DFT results

| compound | case | functional | remark | result |
|---|---|---|---|---|
| gaseous In(NH2)3 | name: triamidoindium | PBE0-D3(BJ)//ωB97X-D3(BJ) | not checked against measurements | vertical ionisation energy (VIE) 8.65 eV; adiabatic ionisation potential (AIP) 8.26 eV; AEA 0.52 eV; vertical electron detachment energy of the anion 1.30 eV |
| gaseous (1,5-cyclooctadiene)(ethylcyclopentadienyl)iridium (Ir(EtCp)(cod)) | C atom (bonded to 3 H and C), free gas-phase molecule | r²SCAN on r²SCAN+rVV10 geometries | - | ground-state QTAIM charge of C 0.01 e; Bader charge on core-ionised C, counting the hole's positive charge -1.12 e |
| adsorbed layer of Ir atoms on Al/Ir-terminated IrAl(110) | surface cell area 1.02 nm² | rev-vdW-DF2 | - | work function at a coverage of 1.0 per nm² 5.06 eV; Δq_Bader per adsorbate (mean, negative for electron gain) at 1.0 nm⁻² -1.11 e; work function at a coverage of 15.6 per nm² 5.60 eV; Δq_Bader per adsorbate (mean, negative for electron gain) at 15.6 nm⁻² -0.39 e |
| bare Ru(0001) | reaction Ru(tmm)(CO)3 → C7H5O3Ru* + H* (by C-H scission; Ru(tmm)(CO)3 = tricarbonyl(trimethylenemethane)ruthenium) at a full inhibitor layer of iodoethane (bound by EtI → C2H4* + I* + ½ H2; 2.5 per nm²), 1.57 nm² cell, gas at 10 Pa | transition-state theory on r²SCAN+rVV10 | not checked against measurements; an unconfirmed saddle; assumes that the H is carried off; with estimated vibrations | log10 of the site-normalized net reaction rate in s⁻¹ at 150 °C, with competing channels neglected -8.1; log10 of the site-normalized net reaction rate in s⁻¹ at 250 °C, with competing channels neglected -6.8; log10 of the site-normalized net reaction rate in s⁻¹ at 350 °C, with competing channels neglected -5.9 |
| CH2 on a C54 TiSi2(131) surface terminated by both Si and Ti atoms (indexed with a < b < c) | - | rev-vdW-DF2 | - | shortest C–Si bond length between adsorbate and surface 1.88 Å; shortest C–Ti bond length between adsorbate and surface 2.23 Å; shortest H–Ti bond length between adsorbate and surface 2.10 Å; largest C-H bond length inside the adsorbate 1.12 Å |
| a free-standing (100) film of 6 cation layers cut from monoclinic (P21/c) ZrO2 | at +3% biaxial strain, bare | one-shot HSE06 on r²SCAN+rVV10 orbitals and geometries | this method missed its lab check; the k-mesh can miss a band edge | bulk-referenced ionization potential (average of the two surfaces) 8.49 eV |
| the reaction 1/2 IrSi(s) + Ir(CH2CHCH2)3(g) → 1/2 Ir3Si(s) + 21/4 C(s) + 15/4 CH4(g) | - | optB88-vdW//rev-vdW-DF2 | this method missed its lab check, putting depositions too far uphill | ZPE-uncorrected reaction energy (electronic energies only) -5.66 eV; reaction free energy at 200 °C with each gas at 1 bar -7.38 eV; reaction free energy at 300 °C with each gas at 1 bar -7.70 eV; reaction free energy at 400 °C with each gas at 1 bar -8.02 eV |
| Ca+Si co-substituted AlN in the zinc blende structure (cation site fractions: Ca 25%, Si 25%) | no applied stress, one SQS realization with cell contents Al24Ca12Si12N48 | r²SCAN+rVV10 | - | effective CN of N 3.0; average bond length lav of N 1.859 Å |
| transition state of the gas-phase ligand exchange SiH3N(CH3)2 + SiH3N(CH3)2 → SiH2(N(CH3)2)2 + SiH4 | singlet PES | ωB97X-D3(BJ) | - | interatomic distance R(Si-H) of the cleaving bond 1.87 Å; Mayer bond order for the Si-H bond being cleaved 0.31; interatomic distance R(Si-N) of the cleaving bond 1.94 Å; Mayer bond order for the Si-N bond being cleaved 0.64; interatomic distance R(Si-N) of the incipient bond 1.85 Å; Mayer bond order of the developing silicon–nitrogen bond 0.73 |
| dissociation of adsorbed H2 into 2 adsorbed H atoms on Ir(111) at a Zn precoverage of 15.5 nm⁻² | surface cell area 1.03 nm² | optB88-vdW//rev-vdW-DF2 | the same calculation in rev-vdW-DF2 missed its lab check on clean surfaces' barriers; only an estimate, as no saddle converged; the clean surface's value is doubtful; it binds differently on the clean surface | transition-state energy relative to that on the clean surface, both referenced to the gas phase 1.48 eV |
| β-Si3N4(0001) with 6.0 OH and 6.0 NH per nm² | HfI4 adsorbed, 1.50 nm² cell | transition-state theory on ωB97M-V//r²SCAN+rVV10 | not checked against measurements; includes a surface proton's move; the slab has a lower form | Arrhenius activation energy of molecular desorption at 250 °C 1.76 eV; log10 k_des (k_des in s⁻¹) for desorption of the intact molecule at 150 °C -2.6; log10 k_des (k_des in s⁻¹) for desorption of the intact molecule at 250 °C 1.4; log10 k_des (k_des in s⁻¹) for desorption of the intact molecule at 350 °C 4.1; log10 k_des (k_des in s⁻¹) for desorption of the intact molecule at 450 °C 6.0 |
| p(2×2) asymmetric-dimer reconstruction of clean Si(100) | surface Si atom (bonded to 3 Si, and to Cl of the adsorbate; 0.3 Å below the adsorbate-free surface's top heavy atom; one of 3 alike) beside reacted InCl3 (split into In (on Si) and 3 × Cl (on Si)), coverage = 0.85/nm2 | HSE06 ΔSCF on r²SCAN+rVV10 geometries | its lab check passed, but had no case like this; other products may be lower | Si 2p3/2 core-level binding energy (CLBE, from the surface's pre-adsorption vacuum level, aligned to one measured peak) 105.25 eV; XPS chemical shift of Si 2p3/2 from the substrate component 0.95 eV |
| bare Ru(0001) as against amorphous HfO2 with 6.7 × 10¹⁴ OH/cm² | initial uptake of tetrakis(dimethylamido)hafnium after the inhibitor trimethoxy(propyl)silane (100 Pa; a layer with a one-molecule gap in each cell wherever it stays), precursor partial pressure 10 Pa | transition-state theory on r²SCAN+rVV10 (no better than guessing on published processes) | this method missed its lab check on sticking probabilities; first steps on ideal surfaces, not a film's selectivity; one patch of a glass that a learned potential made; the limits are for a further step that takes 1 s or no time; this approach missed its lab check on selectivity; uptake on Ru(0001) may be too high | lower estimate of log10 of the relative uptake rate, Ru(0001) vs. HfO2, at T = 150 °C 4.1; upper limit of log10(R_Ru(0001)/R_HfO2) for uptake at 150 °C 11.6 |
| gas-phase dissociation Ru(acac)(cod) → Ru(acac) + cod | acac: acetylacetonato, cod: 1,5-cyclooctadiene | PBE0-D3(BJ)//ωB97X-D3(BJ) | not checked against measurements; a ground state's spin is unsure | BDE at 0 K 3.95 eV |
| zinc-blende indium monophosphide | point defect V_P, charge +2, spin 1/2, about C3v symmetry, nucleus: In with 3 P at 2.51 Å, 4.64 Å from the atom with the most spin | DD-PBE0 on HSE06 geometries | this charge is never the stable one; the isotropic part lacks core polarization | ¹¹⁵In isotropic hyperfine constant 49.5 MHz; b(¹¹⁵In) (A∥ = a + 2b) 33.5 MHz |
| AlN(0001), with NH2 on three in four of the top Al atoms and NH3 on the rest, carrying the product of Mo(CO)6 → Mo(CO)5* + CO | H2 adsorbed, 1.00 nm² supercell | r²SCAN+rVV10 | not checked against measurements; the polar slab has an unscreened field | molecular E_ads, negative for exothermic adsorption -0.07 eV |